Simulation summary

Within HISS, tin substituting for silicon (Sn_Si) in BeAg2SiS4 (I-4) (1 in 5) is found to have a calculated largest spacing between adjacent energy levels near the Fermi level of 3.607 eV and a calculated E_gap (HOMO-LUMO) of 3.607 eV.
The (0001) surface plane of RhPt3Sb8 (R-3) (7.4 Å film) was studied in SOGGA, where its electron work function equals 4.44 eV.
Ti2Pt2Co3Cu (Pm) was studied in DFT (PBEsol), where its electronic density of states near the Fermi level (within about 0.4 eV) equals 0.920 states/eV per atom, its spin polarization near EF equals -32.90 %, its maximum site-projected spin moment equals 0.998 Bohr magnetons and its mixing energy relative to TiPtCu2 and TiPtCo2 in the P21/m structure equals 12.24 meV/atom.
Within DFT (r2SCAN), a neutral N interstitial in Fe7Pt (Im-3m) (32-atom cell) is found to have an electronic density of states near the Fermi level (within about 0.4 eV) of 0.510 states/eV per atom, a spin polarization near EF of -37.84 %, a total spin magnetic moment of the cell of 79.83 Bohr magnetons and a maximum site-projected spin moment of 2.976 Bohr magnetons.
Within DFT (r2SCAN), the (110) surface plane of Mn3Au4 (I4/mmm) (7.0 Å film) (remark: not the ground state) is found to have an electronic density of states near the Fermi level (within about 0.2 eV) of 0.444 states/eV per atom, a spin polarization near EF of -18.28 % and a maximum site-projected spin moment of 4.418 Bohr magnetons.
Within DD-r2SCANH, lanthanum substituting for strontium (La_Sr) in Cs2SrMgBr6 (Fm-3m) (14.3% La) is found to have a calculated largest spacing between adjacent energy levels near the Fermi level of 4.867 eV, a calculated E_gap (HOMO-LUMO) of 2.149 eV, a total spin magnetic moment of the cell of 1 Bohr magnetons and a maximum site-projected spin moment of 0.498 Bohr magnetons.
The (110) surface plane of Ru2CoCuAl2 (P4/mmm) (8.2 Å film) was studied in DFT (r2SCAN), where its electron work function equals 4.81 eV.
The (010) surface plane of Mg8Ag2In (Imm2) (7.1 Å film) was studied in DFT (r2SCAN), where its electronic density of states near the Fermi level (within about 0.2 eV) equals 0.321 states/eV per atom.